Simulation summary

1. LaScAl2O6 in Imm2, (100) surface, 10.7 Å film: LDA (remark: doubtful: the cells may differ in a second way, such as a distortion that only some of them made, so their differences needn't come from the stated change) CBM depth below vacuum 2.42 eV
2. CCa₂Si₃ in R32, neutral calcium monovacancy (next to 4 C, 6 Ca and 10 Si), cell size N_atoms = 24: LDA D(E) averaged from about 0.4 eV below to about 0.4 eV above EF 0.308 states/eV per atom
3. bismuth telluride, 2D sheet: optB86b-vdW CBM depth below vacuum 4.67 eV
4. SSeZn₂(0 1 0) surface in Pmc2₁, 20.5 Å slab: PBEsol CBM depth below vacuum 4.26 eV
5. Al₄C₄Th in I4/m, neutral aluminum monovacancy, cell size N_atoms = 27: r²SCAN+SOC D(E) averaged from about 0.4 eV below to about 0.4 eV above EF 0.386 states/eV per atom
6. O₄SnZr in P-3m1, chlorine substituting for oxygen (next to 3 Sn), 1/16 substitution: PBE+D3(BJ) (remark: doubtful) lattice parameter c 9.703 Å, relative variation of the volume per atom 9.336 %
7. AgCu₂Se₄Ta in P-42m: PBEsol length of lattice vector a 5.652 Å, lattice parameter c 6.009 Å
8. Ge3Si in P3m1, neutral Si-on-Ge antisite (site 3 of 9), 36-atom cell, Ge-rich: PET-MAD-S 1.6 (machine-learned potential) formation energy -0.09 eV